Calculated properties

Cr$_2$UO$_6$ [P4$_2$/mnm] (couplings: orders-hse06, transition: Curie, tesla: 5) was studied in classical Monte Carlo in a field (on HSE06's couplings and r²SCAN+U's moments), where its peak entropy change in 5 T equals 14.4 J/(kg K) and its peak entropy change in 5 T per volume equals 102 mJ/(cm³ K).
Within classical Monte Carlo in a field (on HSE06's couplings and r²SCAN+U's moments), CrVO$_4$ [P4$_1$] (couplings: orders-hse06, transition: Curie, tesla: 5) is found to have a peak entropy change in 5 T of 18.4 J/(kg K) and a peak entropy change in 5 T per volume of 85 mJ/(cm³ K).